triclinic ordered RuAl0.75In2.25 (P1, No. 1), biaxially strained by +2.4% in the (001) plane
functional: SevenNet-l3i5 (machine-learned potential)
E_strain: 8.068 meV atom⁻¹
half-trace of the in-plane stress tensor (compression negative): 2.388 GPa

rhombohedral ZnGa intermetallic (R-3m, No. 166)
functional: DFT (PBEsol)
mean density of states in a window of roughly ±0.2 eV centred on EF: 0.272 states/eV per atom
mean Fermi velocity ⟨vF⟩: 14.93 10⁵ m/s
free-carrier plasma energy averaged over all directions: 10.64 eV
in-plane Drude plasma frequency: 11.54 eV
ħω_p,c: 8.571 eV
ρ0λ averaged over transport directions: 7.031 10⁻¹⁶ Ω m²

Ti5TaAl2C4 (P3m1)
functional: DFT (PBEsol)
incompressibility: 177 GPa

monoclinic sodium gold oxide (NaAuO2) (C2/m, No. 12)
functional: SevenNet-0+D3(BJ) (machine-learned potential)
volume per atom: 13 Å³ per atom

hexagonal copper gallium aluminum oxide (Cu2GaAlO4) (P-6m2, No. 187)
functional: DFT (PBEsol)
incompressibility: 175 GPa

La2CoAg3Si4 (C222)
functional: mBEEF
remark: not the ground state
magnetic moment: 0.2 μB/atom

purple plague (AuAl2) (Fm-3m)
functional: HSEsol+SOC
calculated band gap: 0.0 eV
measured: band gap 0 eV (a metal, no gap)

tetragonal At2Cs2I2Pb (I4/mmm, No. 139), at 1.5 GPa
functional: HSE06 hybrid DFT
volume per atom: 51 Å³ per atom

K2GeAs2 (Ibam)
functional: DFT (PBEsol)
calculated band gap: 0.8 eV

MgHg3S4 (P3m1), +6.75% shear strain between [1-100] and [0001]
functional: OFR2
E_strain: 4.462 meV atom⁻¹
τ: 0.851 GPa

triclinic Bi3O8Sb (P-1, No. 2)
functional: DFT (PBEsol)
volume per atom: 14 Å³ per atom

monoclinic Be2CdCsO4Rb (Cm, No. 8)
functional: DFT (PBEsol)
static dielectric constant κ: 17

InGaBAs3 (Cm)
functional: AFQMC
cohesive energy per atom: 3.561 eV per atom

monoclinic BaO9Si4 (C2, No. 5)
functional: DFT (PBEsol)
enthalpy of formation: -2.9 eV per atom

orthorhombic Sr2PdPtPb6 intermetallic (Amm2, No. 38), using the Sr2PdPtSn6 cell parameters
functional: BEEF-vdW
calculated band gap: 0.0 eV

monoclinic BGa2InSb4 (Pm, No. 6), biaxially strained by +1% in the (001) plane
functional: r2SCAN meta-GGA
remark: doubtful: the average over energy may be far from the value at the Fermi level itself, and can even change the other way
mean density of states in a window of roughly ±0.2 eV centred on EF: 0.044 states/eV per atom